Simulation summary

At the rev-vdW-DF2//r2SCAN+rVV10 level, the reaction butanal → C4H7O* + H* (by C-H scission) on bare Ru(0001) (1.01 nm² cell) (remark: not checked against measurements) shows a reaction energy from the separated reactants to the adsorbed products, with the surface annealed of -1.88 eV.